{"formula": "InGaZnO4 in the amorphous phase", "case": "O atom (neighbours Zn at 2.03 Å (which has 5 O), In at 2.04 Å (4 O), Zn at 2.04 Å (4 O), Zn at 2.15 Å (4 O); 2.38 Å from the defect) at an O vacancy holding one H (charge +1; as H on metal; the missing O was bonded to 1 In, 1 Ga and 1 Zn; nearest metals Ga at 1.8 Å, Zn at 2.1 Å, In at 2.4 Å, Zn at 3.0 Å and Ga at 3.5 Å)", "xc": "r²SCAN", "remark": "not checked against measurements; a learned potential made the glass; includes a lasting rearrangement of the glass; without the cell's charged background, about 0.2 eV higher per unit of positive charge; with the core hole its sign may differ", "initial-state contribution to the O 1s binding energy shift from the average over O atoms in the defect-free film [eV]": 0.52, "defect-induced initial-state shift in the O 1s binding energy of the same atom [eV]": 0.83}
{"formula": "amorphous 1:1:4 indium-gallium-zinc oxide", "case": "O atom (of a hydroxyl; neighbours Zn at 2.04 Å (which has 5 O), Zn at 2.05 Å (4 O), In at 2.14 Å (5 O); H at 0.991 Å; 0.99 Å from the defect) at interstitial H (charge +1; as a hydroxyl; nearest metals In at 2.5 Å, Zn at 2.5 Å, Zn at 2.5 Å, Zn at 2.7 Å and In at 2.8 Å)", "xc": "r²SCAN", "remark": "not checked against measurements; a learned potential made the glass; includes a lasting rearrangement of the glass; without the cell's charged background, about 0.2 eV higher per unit of positive charge; with the core hole its sign may differ", "initial-state contribution to the O 1s binding energy shift from the average over O atoms in the defect-free film [eV]": 0.73, "defect-induced initial-state shift in the O 1s binding energy of the same atom [eV]": 1.14}